## InGaZnO4 (amorphous, quench rate = 270 K/ps), O atom (bonded to 1 In, 1 Ga and 1 Zn; 3.43 Å from the defect) at an O vacancy holding one H (charge +1; as H on metal; the missing O was bonded to 1 In, 1 Ga and 2 Zn; nearest metals Ga at 1.9 Å, Zn at 2.0 Å, In at 2.1 Å, Zn at 2.6 Å and Ga at 3.5 Å)
r2SCAN results
remark: not checked against measurements; a learned potential made the glass; without the cell's charged background, about 0.2 eV higher per unit of positive charge; with the core hole its sign may differ
initial-state O 1s binding-energy shift (relative to its element's mean in the defect-free film): -0.28 eV
initial-state O 1s binding-energy shift (relative to the same atom without the defect): -0.03 eV